{"formula": "α-cristobalite SiO2(101) slab with 4.9 single Si–OH groups per square nanometer of surface", "case": "reaction O-H* + SiH2Me2 → O-SiHMe2* + H2 (first ligand exchange), 1.63 nm² surface cell", "xc": "rev-vdW-DF2//r2SCAN+rVV10", "remark": "not checked against measurements", "E_ads before reaction (negative = bound) [eV]": -0.37, "energy of reaction ΔEr (reactants and products both separated) [eV]": -1.16, "reaction energy ΔEr before product desorption, referenced to the separated reactants [eV]": -1.21, "desorption energy of the gaseous byproduct [eV]": 0.05}